First-principles data

Pb3MgS4 [P4/mmm] by r²SCAN → density 6.46 g/cm³, energy above competing phases 81 meV/atom, cohesive energy 3.59 eV/atom
Sc2TaC2 [P-3m1] by r²SCAN+D4 → density 6.84 g/cm³, states at Fermi level 0.288 per eV per atom
Sc3RuC4 [C2/m] by r²SCAN → density 5.11 g/cm³, energy above competing phases -95 meV/atom, cohesive energy 6.69 eV/atom, states at Fermi level 0.23 per eV per atom
NiSiO4 [P-3m1] by r²SCAN+U → density 3.34 g/cm³, energy above competing phases 107 meV/atom
CdSc2O4 [Pnma] by r²SCAN → density 5.42 g/cm³, energy above competing phases 58 meV/atom, cohesive energy 5.97 eV/atom
Cd3ZnS4 [I-42m] by r²SCAN+rVV10 → density 4.70 g/cm³, energy above competing phases 8 meV/atom, cohesive energy 3.07 eV/atom
C8H8BNF2 [P2_1] by r²SCAN+D4 → density 1.48 g/cm³, energy above competing phases 435 meV/atom
CdZnTeSe [R3m] by r²SCAN+rVV10 → density 5.65 g/cm³, energy above competing phases 32 meV/atom, cohesive energy 2.70 eV/atom
Cu4Au3 [Immm] by r²SCAN → density 14.20 g/cm³, energy above competing phases 4 meV/atom, cohesive energy 3.74 eV/atom, states at Fermi level 0.28 per eV per atom
MgGeSe3 [Pm] by r²SCAN+rVV10 → density 4.45 g/cm³, energy above competing phases 60 meV/atom, cohesive energy 3.52 eV/atom
MoN2H2 [P6_3/mmc] by r²SCAN+rVV10 → density 5.26 g/cm³, energy above competing phases -75 meV/atom, cohesive energy 4.62 eV/atom
PbPoO3 [R3c] by r²SCAN+rVV10 → density 9.62 g/cm³, energy above competing phases 31 meV/atom, cohesive energy 3.99 eV/atom
Nb2Ge [P-62m] by r²SCAN → density 8.36 g/cm³, energy above competing phases 112 meV/atom, cohesive energy 5.98 eV/atom, states at Fermi level 0.98 per eV per atom
Y3SnSe2 [P-3m1] by r²SCAN → density 5.73 g/cm³, energy above competing phases 58 meV/atom, cohesive energy 5.07 eV/atom, states at Fermi level 0.34 per eV per atom
La3NiSe4 [I-42d] by r²SCAN → density 6.70 g/cm³, energy above competing phases 132 meV/atom, cohesive energy 5.22 eV/atom, states at Fermi level 0.68 per eV per atom
Cu2Te [C2/m] by r²SCAN → density 7.14 g/cm³, energy above competing phases 12 meV/atom, cohesive energy 3.42 eV/atom, states at Fermi level 0.23 per eV per atom; vs lab value: Cu2Te (hexagonal, P6/mmm): density = 7.27 g/cm³; Cu2Te (phase not stated): cohesive energy = 3.18 eV per atom (heats of formation)
Heusler Pd2HfAl [Fm-3m] by r²SCAN → density 10.67 g/cm³, energy above competing phases -2 meV/atom, cohesive energy 5.37 eV/atom, states at Fermi level 0.55 per eV per atom
Nb2Mo2O11 [P-1] by r²SCAN+U → density 4.34 g/cm³, energy above competing phases 11 meV/atom
KIn4(PF6)4Br [I4] by r²SCAN+rVV10 → density 3.64 g/cm³, energy above competing phases 68 meV/atom, cohesive energy 4.04 eV/atom
BaPb4Te5 [Immm] by r²SCAN → density 7.24 g/cm³, energy above competing phases 22 meV/atom, cohesive energy 3.27 eV/atom
YNb3O6 [Cm] by r²SCAN → density 5.85 g/cm³, energy above competing phases 215 meV/atom, cohesive energy 6.82 eV/atom
PdCu2Te [I4/mmm] by r²SCAN → density 8.00 g/cm³, energy above competing phases 118 meV/atom, cohesive energy 3.61 eV/atom, states at Fermi level 0.65 per eV per atom
AgGaSi2P4 [I-4] by r²SCAN → density 3.81 g/cm³, energy above competing phases -6 meV/atom, cohesive energy 3.83 eV/atom
Cu2InMoO4 [R-3m] by r²SCAN+U → density 6.23 g/cm³, energy above competing phases 68 meV/atom